First-principles data

r²SCAN gives amorphous InAlZnO with metal composition In:Al:Zn = 1:1:1 in atomic ratio (remark: a learned potential made the glass; not checked against measurements) a mean In-O bond length of 2.172 Å, a mean Al-O bond length of 1.796 Å, a mean Zn-O bond length of 2.008 Å, a mean coordination number of In of 5.31, a mean coordination number of Al of 4.24 and a mean coordination number of Zn of 4.14.